DFT results

Within r2SCAN+rVV10, Li-Ti codoped zincblende AlN with 4.17% and 8.33% of the cations replaced, respectively (stress-free, one quasi-random Al42Ti4Li2N48 cell) (remark: not checked against measurements) is found to have a unit-cell parameter a of 4.393 angstrom. Within r2SCAN+rVV10//rev-vdW-DF2, the elementary step *PH → *H + *P on Rh(111) (remark: not checked against measurements; the slab's lower magnetic state isn't used) is found to have a ΔE_rxn (species adsorbed separately) of -0.60 eV. Within detailed balance with unit sticking on optB88-vdW//rev-vdW-DF2, the MoO2Br adsorbate on Mo(321) (remark: the same calculation in rev-vdW-DF2 missed its lab check on binding energies; some starts fell apart, so it may be short-lived) is found to have a base-10 logarithm of the desorption rate constant in s⁻¹ at 200 °C of -52.3, a base-10 logarithm of the desorption rate constant in s⁻¹ at 300 °C of -39.9 and a base-10 logarithm of the desorption rate constant in s⁻¹ at 400 °C of -31.2. Within DFT (r2SCAN), an O atom (bonded to 2 In and 1 Ga; 3.49 Å from the defect) at an O vacancy holding one H (charge -1; as H on metal; the missing O was bonded to 3 In; nearest metals In at 1.6 Å, In at 1.9 Å, In at 2.1 Å, Zn at 3.0 Å and Zn at 3.3 Å) in amorphous InGaZnO4 of low density (4.75 g/cm³) (remark: not checked against measurements; a learned potential made the glass; it may ionize in a larger cell; metals trap two of the electrons, and in HSE06 such forms are almost never as stable as charge +1; without the cell's charged background, about 0.2 eV higher per unit of positive charge; with the core hole its sign may differ) is found to have an O 1s XPS binding energy shift (initial-state approximation) referenced to the mean of all O sites in the defect-free film of -0.81 eV and an initial-state chemical shift of the O 1s XPS binding energy from the same atom's defect-free value of -0.33 eV. the third transition state in the aqueous cleavage of the Si-O bond of Si(OH)3-OAl(OH)2(H2O) (a cluster model of a silicate of Al) by HF2⁻ (3 further explicit waters, etchant at 1 mol/L, associative path; at this point: Si-O breaks) was studied in ωB97M-V/SMD//B3LYP-D4, where its Wiberg bond index of the Si–O bond to the leaving group equals 0.22, its IAO charge on the central Si atom equals 1.94 e and its q_IAO(leaving O) equals -0.92 e. Tricarbonyl(1,3-cyclohexadiene)ruthenium adsorbed on amorphous Si3N4 surface with 4.3 NH2 nm⁻² and 4.3 NH nm⁻² (1.16 nm² cell) was studied in ωB97M-V//r2SCAN+rVV10 (remark: not checked against measurements; one patch of a glass that a learned potential made; the slab has a lower form), where its molecular adsorption energy (negative if bound) equals -0.86 eV. Within transition-state theory on HSE06-D3(BJ)//r2SCAN+rVV10, MoO2Cl2 adsorbed on a full inhibitor layer of acetylacetone (enol) (bound by Hacac + OH* → C5H7O2* + H2O; 3.3 per nm²) on amorphous HfO2 with 6.7 OH per nm² (1.19 nm² cell, gas at 10 Pa) (remark: not checked against measurements; one patch of a glass that a learned potential made; with estimated vibrations) is found to have a base-10 logarithm of the equilibrium fractional coverage of the intact adsorbate at 400 °C, without reactions of -7.5. An O atom (bonded to 1 In and 2 Ga; 3.02 Å from the defect) at an O vacancy (charge 0; the missing O was bonded to 1 Ga and 2 Zn; nearest metals Zn at 1.6 Å, Ga at 1.6 Å, Zn at 2.2 Å, Zn at 2.6 Å and Ga at 3.3 Å) in amorphous phase of In-Ga-Zn-O with 1:3:6 cation stoichiometry was studied in DFT (r2SCAN) (remark: such values missed their lab check; a learned potential made the glass), where its ¹⁷O quadrupolar coupling constant C_Q equals 4.77 MHz and its asymmetry parameter of the nuclear quadrupole interaction equals 0.43. hydroxylated monoclinic ZrO2(-111), with 4.5 bridging OH per nm², after adsorbing 0.8 HF per nm² (1.33 nm² cell) was studied in r2SCAN+rVV10 (remark: a rebuilt layer, which a real surface needn't reach; from a provisional projection), where its mean F-Zr ICOHP for added F bonded to 1 Zr equals -4.97 eV and its ICOBI_avg (F–Zr) for added F with 1 F–Zr bonds equals 0.58. A surface Si atom (bonded to 4 O; 2.1 Å below the surface's top heavy atom; one of 2 alike) of CH3-terminated amorphous SiO2 (4.1 Si-CH3 nm⁻²) was studied in r2SCAN ΔSCF on r2SCAN+rVV10 geometries (remark: its lab check passed, but had no case like this; one small patch, and a learned potential made the glass), where its vacuum-referenced Si 2p3/2 core-level binding energy calibrated against one experimental peak equals 108.08 eV, its Si 2p3/2 core-level shift with respect to the substrate line equals -0.01 eV, its Si 2p3/2 BE shift from the substrate line (initial-state part only) equals -0.17 eV and its Si 2p3/2 core-level shift from the substrate line (final-state part only) equals 0.16 eV. An ordered monolayer of the thiol C8H18S (R-SH → RS* + ½ H2, R = octyl) on clean Co(0001) (5.44 molecules per nm², 2 per cell) was studied in optB88-vdW on rev-vdW-DF2 geometries (remark: this kind of calculation missed its lab check; such changes were mostly too negative; noisy by about 0.05 eV), where its coating-induced work function change equals -1.68 eV. An F atom (in F5Mo; bonded to Mo, and to Al of the surface; F-Mo 2.06 Å, F-surface Al 1.84 Å) of reacted MoF6 (split into F5Mo (on Al and Ru) and F (on Al and Ru)) on clean RuAl(110) (coverage 1.00 per nm²) was studied in PBEsol ΔSCF on r2SCAN+rVV10 geometries (remark: not checked against measurements; other products may be lower), where its ΔBE(F 1s) vs. F bonded to Mo in MoF6(g) (adsorbate-free surface work function Φ added) equals -3.19 eV. Within CCSD(T)//ωB97X-D3(BJ), the gas-phase dissociative ionization e⁻ + CFCl3 → CFCl2⁺ + Cl + 2 e⁻ is found to have a thermochemical threshold at 0 K of 11.39 eV. B2 RuGa (Pm-3m) was studied in r2SCAN + Boltzmann transport (remark: this method missed its lab check), where its intrinsic (phonon-limited) resistivity ρ at 295 K equals 10.3 μΩ cm, its intrinsic (phonon-limited) resistivity ρ at 373 K equals 13.1 μΩ cm and its intrinsic (phonon-limited) resistivity ρ at 673 K equals 23.6 μΩ cm. Within DLPNO-CCSD(T)/CBS//B3LYP-D4 plus ωB97M-V/SMD solvation, the aqueous cleavage of the Si-Si bond of Si(OH)3-SiH2CH3 (a cluster model of carbon-doped silicon) by OH⁻ (3 further explicit waters, etchant at 1 mol/L, associative path) (remark: this method missed its lab check) is found to have a ΔGRC relative to isolated reactants (T = 25 °C) of -10.0 kJ/mol, a ΔG‡(TS1) vs. separated reactants (Si–O formation, 25 °C) of 39.4 kJ/mol, a relative Gibbs energy of the intermediate adduct (25 °C, separated reactants taken as zero) of 20.6 kJ/mol, a ΔG(TS2) vs. separated reactants (Si-Si breaks, H transfer, 25 °C) of 43.3 kJ/mol and a product-complex free energy at 25 °C, referenced to the free reactants of -124.3 kJ/mol. Within hybrid DFT (HSE06), a carbon-site vacancy paired with a boron-on-silicon substitution in 4H-carborundum (P63mc) (in its lowest form at each charge) (remark: not checked against measurements) is found to have a thermodynamic transition level ε(0/-1) relative to the valence band maximum at a hydrostatic volumetric strain of -1.5% of 2.657 eV, a thermodynamic transition level ε(0/-1) relative to the valence band maximum at a hydrostatic volumetric strain of +1.5% of 2.662 eV, a (0/-1) charge transition level above the VBM at -2% biaxial strain in the (001) plane of 2.437 eV, a (0/-1) charge transition level above the VBM at +2% biaxial strain in the (001) plane of 2.629 eV, a defect level E(0/-1) − Ev in the most stable orientation, uniaxially stressed along [100] to -1% strain of 2.557 eV and a defect level E(0/-1) − Ev in the most stable orientation, uniaxially stressed along [100] to +1% strain of 2.611 eV. gaseous WCl5(OH2) (name: aquapentachlorotungsten) was studied in ωB97M-V without VV10//ωB97X-D3(BJ), where its total dipole moment equals 3.79 D. Within ωB97M-V//ωB97X-D3(BJ), the gas-phase dissociation MoCl(NCMe)⁺ → MoCl + MeCN⁺ (NCMe: acetonitrile) (remark: not checked against measurements; unsure, as CCSD(T) disagrees) is found to have a dissociation energy at 0 K of 6.51 eV. Substitutional nitrogen in diamond-cubic germanium (Fd-3m) (net spin 1 μB at charge 0 and 0 μB at charge -1, in a metastable form at charge 0) was studied in DD-r2SCAN (remark: other motions may carry the capture; from an extrapolated curve; such barriers missed their lab check, and real ones can be far lower), where its activation barrier for capture of an electron at charge 0, Marcus model equals 0.01 eV. Within r2SCAN+rVV10, the band of the antisymmetric deformation of SiH3 bonded to Si (2 modes per cell) at the reacting site after the step Si2H6(g) → Si2H5* + H* (at two bonded surface atoms (bare Ge and bare Ge)) on otherwise H-covered Si(110) (1.3 nm² cell) (remark: the product may have lower forms) is found to have a mean harmonic wavenumber weighted by IR intensity of 944 1/cm and a harmonic wavenumber with deuterium substituted for hydrogen of 677 1/cm. Within DFT (r2SCAN), an O atom (bonded to 3 In and 1 Ga; 3.36 Å from the defect) at interstitial H (charge -1; as a hydroxyl; nearest metals In at 2.4 Å, In at 2.5 Å, In at 2.8 Å, In at 2.9 Å and In at 2.9 Å) in amorphous phase of In-Ga-Zn-O with 4:1:1 cation stoichiometry (remark: not checked against measurements; a learned potential made the glass; it may ionize in a larger cell; metals trap two of the electrons, and in HSE06 such forms are almost never as stable as charge +1; includes a lasting rearrangement of the glass; without the cell's charged background, about 0.2 eV higher per unit of positive charge; with the core hole its sign may differ) is found to have an O 1s XPS binding energy shift (initial-state approximation) referenced to the mean of all O sites in the defect-free film of 0.31 eV and an initial-state chemical shift of the O 1s XPS binding energy from the same atom's defect-free value of 0.10 eV. The reaction P-O + NH3 → P-NH2 + H-O of one molecule with one P-O bond in phosphosilicate glass with one P to eight Si (modelled as Si32P4O74) (at one 1.59 Å bond picked for a low transition state, with the attacked P bonded to 4 O, and the leaving O to 2 P at an angle of 132° to the bond) was studied in r2SCAN+rVV10 (remark: this method missed its lab check on reaction energies; the glass is a bond-switching model), where its ΔE_rxn (vs. free molecule + empty glass, negative = favourable) equals -0.11 eV. an isolated pair of neutral Kr and Sn atoms (lowest electronic state found, spin-unrestricted) was studied in scalar-relativistic r2SCAN, where its twice the total spin projection (2S_z) at 1.3 Å equals 2, its twice the total spin projection (2S_z) at 1.4 Å equals 2, its twice the total spin projection (2S_z) at 1.5 Å equals 2, its twice the total spin projection (2S_z) at 1.6 Å equals 2, its twice the total spin projection (2S_z) at 1.8 Å equals 2 and its twice the total spin projection (2S_z) at 2 Å equals 2. Within ωB97X-D3(BJ), gaseous SiCl3OCH(CH3)2 is found to have a permanent dipole moment of 2.37 D. Within optB88-vdW//rev-vdW-DF2, the reaction Ni(EtCp)* + H* → Ni* + EtCpH* on Ni(111) (EtCpH: 1-ethylcyclopentadiene) (remark: the same calculation in rev-vdW-DF2 missed its lab check; only an estimate, as no saddle converged) is found to have a barrier height from the separately adsorbed reactants of 1.50 eV. A Ga atom (bonded to 4 O; 3.63 Å from the defect) at interstitial H (charge -1; as a hydroxyl; nearest metals Ga at 2.4 Å, Zn at 2.6 Å, In at 3.0 Å, Ga at 3.1 Å and Zn at 3.3 Å) in amorphous phase of In-Ga-Zn-O with 1:3:2 cation stoichiometry was studied in HSE06 on r2SCAN geometries (remark: such values missed their lab check; a learned potential made the glass; metals trap two of the electrons, and in HSE06 such forms are almost never as stable as charge +1; includes a lasting rearrangement of the glass), where its C_Q(⁷¹Ga) equals -19.7 MHz. gaseous Ir(O2CH)⁺ (doublet, cation of: (formato)iridium) was studied in ωB97X-D3(BJ), where its charge on the Ir atom from Hirshfeld population analysis (HPA) equals 0.81 e, its Hirshfeld charge on the formato ligand equals 0.19 e, its Ir Hirshfeld spin population equals 1.00 and its Hirshfeld spin population on the formato ligand equals 0.00. Tetrakis(ethylmethylamido)hafnium adsorbed on bare C54-TiSi2(001) (1.57 nm² cell) was studied in transition-state theory on r2SCAN+rVV10 (remark: not checked against measurements; includes a rearrangement of the surface; the slab has a lower form), where its Arrhenius activation energy Ea,des for desorption of the intact molecule, T = 250 °C equals 3.14 eV, its log10(A_des / s⁻¹) for molecular desorption at 250 °C equals 23.2, its log10 of the rate coefficient for molecular desorption in s⁻¹ at 150 °C equals -14.2, its log10 of the rate coefficient for molecular desorption in s⁻¹ at 250 °C equals -7.1, its log10 of the rate coefficient for molecular desorption in s⁻¹ at 350 °C equals -2.2 and its log10 of the rate coefficient for molecular desorption in s⁻¹ at 450 °C equals 1.2. Within B2GP-PLYP-D3(BJ)//ωB97X-D3(BJ), gaseous HNSi (name: iminosilylene) is found to have a vertical ionisation energy (VIE) of 10.49 eV and an adiabatic ionisation energy of 10.19 eV. Within hybrid DFT (HSE06), an As dangling bond (backed by one As, one Ga and one In) with added OH near the interface of Al2O3 on As-terminated In0.5Ga0.5As(001) (0.9 Å into the In0.5Ga0.5As from interface 1, the upper As-terminated (001) face of In0.5Ga0.5As against Al2O3) (remark: one site in one model; shallow levels aren't counted; a lower structure may be missing; the passivant doesn't stay bonded at the defect; the defect moves or rebonds away from this site) is found to have a preferred charge state in the p-type limit (Fermi level at the In0.5Ga0.5As VBM) of -1 e and an equilibrium charge state with EF at the conduction band edge of In0.5Ga0.5As of -2 e. An O atom (bonded to 4 In at 1.99 to 2.24 Å) in amorphous phase of In-Ga-Zn-O with 5:1:6 cation stoichiometry (defect-free, quenched sample 3) was studied in LAK on r2SCAN geometries (remark: such values missed their lab check; a learned potential made the glass), where its ¹⁷O quadrupolar coupling constant C_Q equals -2.37 MHz. Y3Ge4 (Cmcm) (r2SCAN structure, axes a < b < c) was studied in LAK + Boltzmann transport with a constant mean free path (remark: the same calculation in r2SCAN missed its lab check), where its effective carrier density derived from the magnitude of the averaged Hall coefficient at 295 K equals 0.918 ×10²² cm⁻³ and its Hall mobility at 295 K normalized to a 1 nm mean free path equals 2.36 cm²/(V s).